{"compound": "Fm-3m CdF2(110) on I41/a BaMoO4(001)", "method": "r2SCAN+rVV10", "work of separation [J/m²]": 0.71, "shortest distance across [Å]": 2.21, "interface dipole [eV]": -0.67}
{"compound": "AlGaN₂ (101̄0) contacted by Ti₂Pd₃", "method": "r2SCAN with HSE06 band edges", "remark": "this method failed its lab check", "electron barrier [eV]": 1.15, "hole barrier [eV]": 3.03}
{"compound": "F as an interstitial at the interface of NiSi0.5Ge0.5(10-1) on Si0.5Ge0.5(111)", "system": "1.88×10¹⁴ per cm²", "method": "DFT-HSE06", "remark": "another sort of site lies lower; a lone dopant may differ; an idealized interface; the same calculation in r2SCAN failed its lab check", "energy relative to the main interface site (as an interstitial, in the interior of Si0.5Ge0.5) [eV]": 1.40, "energy relative to the main interface site (in place of Si, in the interface) [eV]": -0.61, "energy relative to the main interface site (as an interstitial, in the interface) [eV]": 0.00, "energy relative to the main interface site (as an interstitial, in the interior of NiSi0.5Ge0.5) [eV]": 2.62}
{"compound": "LaNi3 on InAlAs2(001)", "method": "DFT-r2SCAN", "interface energy [J/m²]": -0.98}
{"compound": "WC (101̄0) (P6̄m2) on HgI₂ (001) (P4₂/nmc)", "method": "r2SCAN+rVV10", "shortest distance across [Å]": 3.50, "interface dipole [eV]": 0.11}
{"compound": "Tl substituting for Ge or Si at the Si/Si₀.₇₅Ge₀.₂₅(001) interface", "system": "impurity sheet density 1.66×10¹⁴ cm⁻²", "method": "DFT-HSE06", "remark": "the alloy is an ordered stand-in", "energy relative to the main interface site (in place of Si, in the interior of Si0.75Ge0.25) [eV]": 0.03, "energy relative to the main interface site (in place of Si, in the third atomic layer of Si0.75Ge0.25) [eV]": 0.00, "energy relative to the main interface site (in place of Si, in the second atomic layer of Si0.75Ge0.25) [eV]": 0.01, "energy relative to the main interface site (in place of Si, in the interior of Si) [eV]": 0.19}
{"compound": "AlGaN₂ (0001) contacted by MgGa₂", "method": "r2SCAN with HSE06 band edges", "remark": "this method failed its lab check", "electron barrier [eV]": 1.93, "hole barrier [eV]": 2.26}
{"compound": "NdN (100) (Fm3̄m) on SrMg₂As₂ (0001) (P3̄m1)", "method": "r2SCAN+rVV10", "work of separation [J/m²]": 1.38, "shortest distance across [Å]": 2.08, "interface dipole [eV]": -1.03}